Calculated properties

orthorhombic FeNbSi2 (Pbam, no. 55) | r²SCAN | net magnetization: 0.00 μB/atom
CaC2S2O6F6 (R-3), (2-1-16) surface | r²SCAN+rVV10 | surface energy per unit area: 0.20 J m⁻²